Simulation summary

crystal, symmetry, case, theory, work function [eV]
Ta4NbGe3, I4/mcm, "(010) surface, 10.1 Å film", GGA-PBEsol, 4.6
(010)-oriented Co1 Si1 Ti1 surface, "P2_1/m, #11", 7.3 Å thin film, HSE06 hybrid DFT, 4.6